crystal  symmetry  case  method  remark  result
the aqueous cleavage of the Si-N bond of Si(NH2)2(OH)-NHSiH3 (a cluster model of silicon nitride) by HO2⁻ (keeping its O-O bond)  -  3 further explicit waters, etchant at 1 mol/L, associative path  PBE0-D3(BJ)/SMD//B3LYP-D4  this method missed its lab check; the change with temperature is unreliable; ωB97M-V's Si-N barriers are far below those from measured etch rates  log10 of the Eyring rate per bond in s⁻¹ (80 °C, 1 mol/L of etchant) 4.6
α-cristobalite SiO2(101) with 4.9 Q³ silanols per nm²  -  reaction O-H* + Ru(EtCp)2 → O-Ru(EtCp)* + EtCpH (Ru(EtCp)2 = bis(ethylcyclopentadienyl)ruthenium) at a full inhibitor layer of (dimethylamino)trimethylsilane (bound by SiMe3(NMe2) + H* → SiC3H9* + C2H7N; 2.5 per nm²), less one molecule per cell,, surface cell area 1.63 nm², p = 10 Pa  transition-state theory on r²SCAN+rVV10  not checked against measurements; the separated products may be too high; with estimated vibrations  Arrhenius activation energy of desorption of the gaseous product (250 °C) 1.16 eV; log10 of the prefactor of desorption of the gaseous product in s⁻¹ (250 °C) 17.7; log10 of the rate constant of desorption of the gaseous product in s⁻¹ (250 °C) 6.6
non-crystalline Ta2O5 with 4.7 surface OH groups per square nanometer  -  reaction O-H* + MoO2Cl2 → O-MoO2Cl* + HCl at a full inhibitor layer of trimethoxy(propyl)silane (bound by Si(nPr)(OMe)3 + H* → SiC5H13O2* + CH4O; 1.6 per nm²), less one molecule per cell,, surface cell area 1.27 nm², p = 10 Pa  transition-state theory on ωB97M-V//r²SCAN+rVV10  not checked against measurements; an unconfirmed saddle; one patch of a glass that a learned potential made; the slab has a lower form; with estimated vibrations  Arrhenius activation energy of the reaction from the adsorbed state (400 °C) 0.66 eV; log10 of the rate constant of the reaction from the adsorbed state in s⁻¹ (400 °C) 8.2; log10 of the reaction probability per collision (400 °C) -1.1
a-InGaZnO4 (cooling rate 270 K/ps)  -  Ga atom (bonded to 4 O and 1 H; to 4 O without the defect; 1.81 Å from the defect) at interstitial H (charge -1; as H on metal; nearest metals Ga at 1.7 Å, Ga at 1.8 Å, Ga at 2.5 Å, In at 2.8 Å and Ga at 3.2 Å)  HSE06 on r²SCAN geometries  such values missed their lab check; a learned potential made the glass; usually not the lowest form at this charge; includes a lasting rearrangement of the glass  quadrupole coupling C_Q of ⁷¹Ga 17.0 MHz
(0001)-oriented beta-Si3N4 with surface concentrations of 6.0 NH2/nm2 and 6.0 NH/nm2  -  reaction N-SiH2(NEt2)* + N → N-SiH(NEt2)* + NH (hydrogen abstraction by a radical; following N-H* + SiH2(NEt2)2 → N-SiH2(NEt2)* + HNEt2; the grafted Si is bonded to one NH of the surface), computational cell spanning 1.50 nm^2  r²SCAN+rVV10  not checked against measurements; no other adsorption site was searched  adsorption energy before reaction (negative if bound) -0.11 eV
two-atom system of uncharged B and Hg in free space  -  pair energy minus the sum of the isolated-atom energies, lowest state found  scalar-relativistic LDA  not checked against measurements  interaction energy (0.5 Å apart) 652.2 eV; interaction energy (0.6 Å apart) 375.3 eV; interaction energy (0.7 Å apart) 219.8 eV; interaction energy (0.8 Å apart) 130.4 eV; interaction energy (0.9 Å apart) 79.08 eV; interaction energy (1 Å apart) 48.91 eV
adsorbed layer of CO on Al-terminated Al3Ti(110)  -  periodic surface cell of 1.4 square nanometres  rev-vdW-DF2  -  work function (0.7 per nm²) 4.47 eV; mean Bader charge per adsorbate (0.7 per nm²) -0.76 e; work function (2.1 per nm²) 4.76 eV; mean Bader charge per adsorbate (2.1 per nm²) -0.75 e; work function (4.3 per nm²) 5.19 eV; mean Bader charge per adsorbate (4.3 per nm²) -0.75 e
Cu(110) with one Cu atom 2.5 Å below the surface replaced by Zn  -  -  r²SCAN+rVV10 on rescaled rev-vdW-DF2 geometries  the same calculation in rev-vdW-DF2 missed its lab check on pure metals  substitution energy (Zn taken from solid Zn, Cu returned to solid Cu) -0.28 eV; segregation energy (from the like site 3.7 Å deep, negative if this site is favored) -0.03 eV
chlorine occupying an interior nitrogen site in suspended monolayer MoSi2N4  -  -  HSE06 hybrid DFT  such values missed their lab check  transition level above valence band (+1/0) 0.84 eV; transition level below conduction band (+1/0) 1.44 eV; transition level relative to the vacuum level (+1/0) -4.96 eV
amorphous In-Ga-Zn-O (In:Ga:Zn = 3:1:2)  -  O atom (bonded to 3 In; 2.78 Å from the defect) at an O vacancy (charge 0; the missing O was bonded to 2 In and 1 Ga; nearest metals In at 1.7 Å, In at 1.9 Å, Ga at 2.3 Å, In at 3.3 Å and In at 3.7 Å)  r2SCAN meta-GGA  such values missed their lab check; a learned potential made the glass; it may ionize in a larger cell  quadrupole coupling C_Q of ¹⁷O 4.78 MHz; field-gradient asymmetry η 0.37
the 180° domain wall on (21-30) in wurtzite MgSe  -  an IDB* with a kink every 2½ cells, whose step moves those kinks  DFT (PBEsol)  not checked against measurements  wall energy 83.7 mJ/m²; barrier for the whole wall to move one step 57.1 mJ/m²; change in polarization across the wall 99.9 μC/cm²
two-atom system of uncharged S and I in free space  -  unrestricted formalism, lowest electronic state obtained  scalar-relativistic r²SCAN  -  net number of unpaired spins (0.6 Å apart) 3; net number of unpaired spins (0.7 Å apart) 3; net number of unpaired spins (0.8 Å apart) 3; net number of unpaired spins (0.9 Å apart) 3; net number of unpaired spins (1 Å apart) 1; net number of unpaired spins (1.1 Å apart) 1
a-HfO2 surface, F surface density 6.7 nm⁻²  -  ligand transfer F* + In(CH3)3 → CH3* + InF(CH3)2, which hands CH3 to a top Hf atom (originally bonded to 5 F and 1 O), in-plane supercell area: 1.19 nm2  HSE06-D3(BJ)//r²SCAN+rVV10  not checked against measurements; one patch of a glass that a learned potential made; the ligand ends on another atom; the surface is metastable, as it has a lower form  reaction energy (from the separated reactants to the separated products) 1.24 eV; desorption energy of the gaseous product 1.72 eV
In–N bond oxidation in In(OH)2(H2O)-NH2 (InN cluster model) by aqueous Br2  -  multistep oxidation in 1 M etchant with 3 extra explicit solvent waters  PBE0-D3(BJ)/SMD//B3LYP-D4  this method missed its lab check; no saddle was found, so a constrained structure stands in for it; includes the metal's uptake of water; the metal may hold too few waters  Gibbs energy of the first transition state relative to the separated reactants (N-Br forms, 25 °C) 67.0 kJ/mol
diamond cubic Si  Fd-3m  N on Si's site next to interstitial O, in its lowest form at each charge  HSE06 hybrid DFT  a charge isn't stable at this strain  change in formation energy at +2% biaxial strain in the (001) plane in the most favourable orientation (charge -1, Fermi level at the valence band top) -63 meV
5-coordinated surface site of ScF3 (100)  -  reaction Sc* + F* + Al(CH3)3(g) → Sc(CH3)* + AlF(CH3)2(g) at a top Sc atom (originally bonded to 5 F), in-plane supercell area: 1.62 nm2  HSE06-D3(BJ)//r²SCAN+rVV10  not checked against measurements; a state may be metastable  reaction energy of the ligand's uptake 0.88 eV
reaction of [Au(NH3)2(H2O)2]³⁺ with NH3 in water to yield [Au(NH3)3(H2O)]³⁺ and H2O  -  -  ωB97M-V/SMD//B3LYP-D4 with no outer waters  this method missed its lab check; the method's mean absolute error on like measurements is 8.1 log units  log10 of the binding constant at 25 °C 16.9; standard Gibbs energy of reaction at 25 °C -96.6 kJ/mol
vacuum-separated ZrO2 (100) slab containing 8 cation planes and constructed from the tetragonal structure (space group P42/nmc)  -  3 adsorbed H2O per face per 37 Å² surface unit cell, indices based on a 3.6 × 3.6 × 5.2 Å unit cell  r²SCAN on r²SCAN+rVV10 geometries  the same calculation in r2SCAN+rVV10 missed its lab check  surface energy (mean of both faces, relative to the crystal and free H2O at 0 K) -0.19 J/m²
two-atom system of uncharged Na and Tc in free space  -  pair energy minus the sum of the isolated-atom energies, lowest state found  scalar-relativistic PBE0  not checked against measurements  interaction energy (0.5 Å apart) 943.2 eV; interaction energy (0.6 Å apart) 516.9 eV; interaction energy (0.7 Å apart) 303.2 eV; interaction energy (0.8 Å apart) 191.3 eV; interaction energy (0.9 Å apart) 125.1 eV; interaction energy (1 Å apart) 82.87 eV
initially bare Si0.5Ge0.5(100), with buckled dimers (p(2×2)), after adsorbing 8.2 Br per nm²  -  removal of one surface atom as SiBr3(g), in-plane supercell area: 1.23 nm2  HSE06//r²SCAN+rVV10  not checked against measurements; a rebuilt layer, which a real surface needn't reach; an upper bound; one random arrangement of the alloy  removal energy (at the easiest site found, with any ligands taken from the surface) 1.50 eV
two-atom system of uncharged P and Os in free space  -  pair energy minus the sum of the isolated-atom energies, lowest state found  scalar-relativistic r²SCAN  not checked against measurements; lacks spin-orbit coupling, which matters here  interaction energy (0.9 Å apart) 194.8 eV; interaction energy (1 Å apart) 120.0 eV; interaction energy (1.1 Å apart) 73.60 eV; interaction energy (1.2 Å apart) 44.99 eV; interaction energy (1.3 Å apart) 26.92 eV; interaction energy (1.4 Å apart) 14.65 eV
SiClF3* → SiF3* + Cl* on the Si-terminated NiSi2(111) surface  -  -  harmonic transition-state theory on RPBE//rev-vdW-DF2  -  log10 of the backward rate constant in s⁻¹ (300 °C, per site at unit coverages) -2.0; log10 of the reaction probability per collision from the gas (300 °C) -13.7
gaseous GaBr3(thf)  -  name: tribromo(tetrahydrofuran)gallium  ωB97M-V without VV10//ωB97X-D3(BJ)  not checked against measurements  mean static electronic polarizability 21.1 Å³
amorphous In-Ga-Zn oxide (In:Ga:Zn = 1:3:2)  -  Zn atom (bonded to 4 O; 3.73 Å from the defect) at an O vacancy holding one H (charge -1; as H on metal; the missing O was bonded to 2 Ga and 1 Zn; nearest metals Zn at 1.2 Å, Ga at 1.8 Å, Ga at 2.2 Å, Zn at 3.1 Å and Zn at 3.6 Å)  HSE06 on r²SCAN geometries  such values missed their lab check; a learned potential made the glass; metals trap two of the electrons, and in HSE06 such forms are almost never as stable as charge +1; includes a lasting rearrangement of the glass; the sign means little, as η is near 1  quadrupole coupling C_Q of ⁶⁷Zn -23.5 MHz
porous organosilicate glass (SiCOH) with a CH3:Si ratio of 2:3 (Si27C18O45H54 model)  -  reaction Si-O + HBr → Si-Br + H-O of one molecule with one Si-O bond, at the transition state for one 1.64 Å bond selected for low TS energy, attacked Si coordinated to 3 O and 1 C, leaving O to 2 Si at 133° to that bond  r²SCAN+rVV10  the glass is a bond-switching model  Bader charge of the attacked Si 3.01 e; Bader charge of the leaving O -1.56 e; Bader charge of the molecule's Br -0.68 e; Bader charge of the transferred H 0.66 e
reaction Mo((CH3)3CN)2(N(CH3)2)2* → Mo((CH3)3CN)(N(CH3)2)2* + (CH3)3CN* on Mo(111)  -  -  RPBE//rev-vdW-DF2  -  activation barrier from the adsorbed reactant 0.02 eV; energy of the transition state relative to the gas-phase reactant -0.33 eV
Na_Pb at the 90° head-to-tail (101) DW in tetragonal PbTiO3  -  DW area 89 Å² per defect, defect charge state -1, frac. coords. (0, 0, 0) in the nonpolar parent cell  PBEsol on r²SCAN+rVV10 geometries  not checked against measurements; the periodic cell distorts the wall's potential step; uncorrected for its images' field, which can attract the wall  binding energy to the wall (positive if they attract) 0.035 eV; size of its energy difference between the two domains 0.000 eV
gaseous Zn(CF3)2  -  name: bis(trifluoromethyl)zinc  ωB97M-V//ωB97X-D3(BJ)  -  change in the cation's energy on relaxing from the neutral's geometry -0.89 eV
bare Ru(0001) versus methylated amorphous SiO2 (a model of SiOCH), with 2.8 Si-CH3 and 1.4 OH per nm²  -  initial uptake of tricarbonyl(trimethylenemethane)ruthenium after the inhibitor thiophene (100 Pa; a layer with a one-molecule gap in each cell wherever it stays), precursor at 10 Pa  transition-state theory on r²SCAN+rVV10 (no better than guessing on published processes)  this method missed its lab check on sticking probabilities; first steps on ideal surfaces, not a film's selectivity; one patch of a glass that a learned potential made; the limits are for a further step that takes 1 s or no time; the slab may have a lower form; this approach missed its lab check on selectivity; uptake on Ru(0001) is rough; uptake on SiOCH may be too low  lower limit of log10 of the uptake rate on Ru(0001) over that on SiOCH (250 °C) 9.7; lower limit of log10 of the uptake rate on Ru(0001) over that on SiOCH (350 °C) 8.5; upper limit of log10 of the uptake rate on Ru(0001) over that on SiOCH (250 °C) 11.1; upper limit of log10 of the uptake rate on Ru(0001) over that on SiOCH (350 °C) 11.8
two-atom system of uncharged Cs and Pt in free space  -  pair energy minus the sum of the isolated-atom energies, lowest state found  scalar-relativistic CCSD(T)  not checked against measurements; lacks spin-orbit coupling, which matters here  interaction energy (2 Å apart) 0.482 eV; interaction energy (2.2 Å apart) -1.715 eV; interaction energy (2.4 Å apart) -2.369 eV
zinc-blende SiC (3C, F-43m) with 3.12% P substitution on the Si sublattice (1.5×10²¹ dopants/cm³)  -  periodic dopants in charge state q = 0, undoped lattice parameters from r2SCAN, w/o SOC  r2SCAN meta-GGA  the same calculation in HSE06 missed its lab check  calculated change in the band gap on doping (between the host-like band edges) -0.008 eV
electron-impact dissociative attachment of PFBr2 gas forming PBr2 and F⁻  -  -  ωB97M-V//ωB97X-D3(BJ)  not checked against measurements  thermochemical threshold energy at 0 K 1.61 eV